Calculated properties

[r²SCAN+rVV10] amorphous SiO2 surface with 4.1 OH groups per nm², band of the O-H stretch of weakly hydrogen-bonded OH bonded to Hf and Si (one mode per cell) at the reacting site after the step (O)2HfCl2* + H2O → (O)2HfCl(OH)* + HCl (earlier: HfCl4 binds at O-H and loses Cl as HCl, then the grafted group loses Cl as HCl to another O-H), cell area 1.5 nm² (remark: not checked against measurements; one small patch, and a learned potential made the glass; the product may have lower forms): infrared intensity (per cell, field normal to the surface) = 33 km/mol
[r²SCAN+rVV10] clean adatom-bearing Si(111)-2×2, band of the symmetric Si-H stretch of SiH2 bonded to Cl and Si (one mode per cell) at the reacting site after the step SiH2Cl2(g) → SiH2Cl* + Cl* (at an adatom and the nearest rest atom (bare Si and bare Si)), cell area 1.5 nm² (remark: not checked against measurements; the product may have lower forms): infrared intensity (per cell, field normal to the surface) = 6.5 km/mol